Au4C3 in R-3m was studied in PBE+D3, where its density of states within about 0.2 eV of the Fermi energy equals 0.429 states/eV per atom.

Ge2InSbTe5 in R3m (on the lattice of Ge2BiSbTe5) was studied in LDA (remark: doubtful), where its density of states within about 0.2 eV of the Fermi energy equals 0.238 states/eV per atom.

Within PBEsol, Ti4C3N in R-3m (+2.4% biaxial strain in the (0001) plane, other dimensions held) is found to have a density of states within about 0.2 eV of the Fermi energy of 0.204 states/eV per atom, a strain energy Es of 22.39 meV per atom and an average in-plane stress (tensile positive) of 14.77 GPa.

Within PBE, TiSe in P6_3/mmc (on the lattice of TiTe) is found to have a density of states within about 0.2 eV of the Fermi energy of 0.970 states/eV per atom and a mean Fermi velocity ⟨vF⟩ of 1.931 10⁵ m/s.

TiTaSi2 in Pmm2 was studied in PBE, where its density of states within about 0.2 eV of the Fermi energy equals 0.568 states/eV per atom.

InGa2Bi3 in P3m1 (at 1.5 GPa) was studied in PBEsol, where its density of states within about 0.2 eV of the Fermi energy equals 0.112 states/eV per atom.

Within PBE, Mn2SeTe in P-6m2 (remark: doubtful) is found to have a density of states within about 0.2 eV of the Fermi energy of 0.081 states/eV per atom.

Within rev-vdW-DF2, Si5C4Ge in Imm2 is found to have a density of states within about 0.2 eV of the Fermi energy of 0.073 states/eV per atom.

GaSi2 in P-3m1 (on the lattice of GaAl2) was studied in LDA, where its density of states within about 0.2 eV of the Fermi energy equals 0.425 states/eV per atom.

Ge3C2 in Imm2 (at 8 GPa) was studied in LDA, where its density of states within about 0.2 eV of the Fermi energy equals 0.129 states/eV per atom.

Sn3Ge7 in Cm was studied in rev-vdW-DF2, where its density of states within about 0.2 eV of the Fermi energy equals 0.092 states/eV per atom.

Within r²SCAN, Ag6InSn in Pmm2 (remark: doubtful) is found to have a density of states within about 0.2 eV of the Fermi energy of 0.308 states/eV per atom.